crystal	system	method	remark	bond length averaged over the stretching bonds [angstrom]
α-cristobalite SiO2(101) surface with 4.9 single silanol groups per nm²	band of the Si-O stretch of OH bonded to Si (the lower in wavenumber of 2 such; 2 modes per cell) at the reacting site after the step O-SiMe3* + Sn(NMe2)4 → O-Sn(NMe2)3* + SiMe3(NMe2) (earlier: SiMe3(NMe2) binds at O-H and loses NMe2 as HNMe2), 1.6 nm² cell	rev-vdW-DF2	the product may have lower forms	1.642